Calculated properties

Calculations on Zn substituting for Al (site 2 of 3) in InGaAl3N5 [Cm] (1 in 9) with LDA (remark: doubtful: it includes the strain energy of another functional's geometry) yield a ΔE$_{sub}$ of 4.3 eV.

With rSCAN, we obtain for the Pb$_{\mathrm{Bi}}$ defect in alpha-Bi (1 in 32) (remark: doubtful) a ΔE$_{sub}$ of 0.3 eV.

Calculations on the As$_{\mathrm{Ge}}$ defect in orthorhombic GeSi$_{11}$ [C222, No. 21] (1 in 4) with HSE yield a ΔE$_{sub}$ of 0.5 eV.

With HSE, we obtain for the Au$_{\mathrm{Cu}}$ defect in cubic CuF$_6$NaRb$_2$ [Fm$\bar{3}$m, No. 225] (1 in 4) (remark: doubtful: it includes the strain energy of another functional's geometry) a ΔE$_{sub}$ of 2.9 eV.

With r²SCAN, we obtain for the Lu$_{\mathrm{Y}}$ defect (site 2 of 2) in monoclinic GeTe$_2$Y$_3$ [C2/m, No. 12] (1 in 18) a ΔE$_{sub}$ of 0.4 eV.

With SOGGA, we obtain for the Se$_{\mathrm{Te}}$ defect (site 3 of 4) in triclinic Cd$_3$Mg$_3$S$_2$Te$_4$ [P1, No. 1] (1 in 12) (remark: doubtful: it includes the strain energy of another functional's geometry) a ΔE$_{sub}$ of -0.5 eV.

With HSE, we obtain for the Sb$_{\mathrm{Hf}}$ defect in tetragonal GeHf$_2$ [I4/mcm, No. 140] (1 in 16) a ΔE$_{sub}$ of 2.1 eV.

With GGA-PBEsol, we obtain for the Co$_{\mathrm{Ni}}$ defect in cubic Mo$_3$Ni [Pm$\bar{3}$n, No. 223] (1 in 8) a ΔE$_{sub}$ of 0.2 eV.